* AlBN2 (P-4m2), -1.5% uniaxial strain along [100]: PET-OMat-S (machine-learned potential) energy relative to the unstrained cell 3.323 meV/atom, uniaxial stress, positive in tension -8.502 GPa
* ordered In$_{0.6}$Al$_{0.4}$As$_{0.2}$Sb$_{0.8}$ (R3m), -1.5% biaxial strain in the (0001) plane, other dimensions held: SevenNet-l3i5 (machine-learned potential) energy relative to the unstrained cell 4.639 meV/atom, mean in-plane stress, positive in tension -1.567 GPa
* AcBrS (P4/nmm), -2.4% uniaxial strain along [001]: r²SCAN+SOC energy relative to the unstrained cell 4.618 meV/atom, uniaxial stress, positive in tension -1.938 GPa
* CdGaAsS (R3m), -2% biaxial strain in the (0001) plane: PET-OMAD-S+D3(BJ) (machine-learned potential) energy relative to the unstrained cell 7.229 meV/atom, mean in-plane stress, positive in tension -2.587 GPa
* Ba$_{2}$Lu$_{2}$O$_{5}$ (P4/mmm), +3% biaxial strain in the (001) plane: PBEsol energy relative to the unstrained cell 21.87 meV/atom, mean in-plane stress, positive in tension 6.800 GPa
* ordered In$_{0.5}$Al$_{0.5}$P$_{0.75}$As$_{0.25}$ (R3m), +1% uniaxial strain along [0001]: mBEEF energy relative to the unstrained cell 0.853 meV/atom, uniaxial stress, positive in tension 1.424 GPa
* Rb2TeO3 (P321), +1.5% biaxial strain in the (0001) plane, other dimensions held: r²SCAN+SOC energy relative to the unstrained cell 2.025 meV/atom, mean in-plane stress, positive in tension 0.903 GPa
* ordered Mg$_{0.6}$Zn$_{0.4}$O (R$\bar{3}$m), -0.8% biaxial strain in the (0001) plane: PBEsol energy relative to the unstrained cell 1.556 meV/atom, mean in-plane stress, positive in tension -3.017 GPa
* As$_{3}$Ga$_{7}$N$_{2}$P$_{2}$ (R3m), -0.75% biaxial strain in the (0001) plane: PET-OMat-S (machine-learned potential) energy relative to the unstrained cell 1.147 meV/atom, mean in-plane stress, positive in tension -1.259 GPa
* HfS$_{6}$TiZr (Cm), +1.2% uniaxial strain along [010]: PET-OMAD-S+D3(BJ) (machine-learned potential) energy relative to the unstrained cell 1.115 meV/atom, uniaxial stress, positive in tension 1.535 GPa
* ordered Cd$_{0.75}$Zn$_{0.25}$O (P$\bar{4}$3m), +1% biaxial strain in the (110) plane: MACE-MPA-0+D3(BJ) (machine-learned potential) energy relative to the unstrained cell 1.177 meV/atom, mean in-plane stress, positive in tension 1.246 GPa
* GeS$_{2}$ (germanium disulfide) (I$\bar{4}$2d), +1.5% biaxial strain in the (001) plane: PET-OMat-S (machine-learned potential) energy relative to the unstrained cell 0.514 meV/atom, mean in-plane stress, positive in tension 0.213 GPa
* AgAl$_{2}$LiSe$_{4}$ (I$\bar{4}$2m), +1.8% shear strain between [110] and [001]: PBEsol energy relative to the unstrained cell 0.456 meV/atom, shear stress 0.349 GPa
* ordered Ba$_{0.5}$Ca$_{0.5}$AgAs (P$\bar{3}$m1), +2% biaxial strain in the (11-20) plane: BEEF-vdW energy relative to the unstrained cell 4.908 meV/atom, mean in-plane stress, positive in tension 1.503 GPa
* Ge2S3 (R-3), +2% uniaxial strain along [0001]: rVV10 energy relative to the unstrained cell 0.548 meV/atom, uniaxial stress, positive in tension 0.398 GPa
* Ag$_{2}$GeHgSe$_{2}$Te$_{2}$ (Fmm2), -3% uniaxial strain along [100]: r²SCAN+D3(BJ)-ATM energy relative to the unstrained cell 2.872 meV/atom, uniaxial stress, positive in tension -1.072 GPa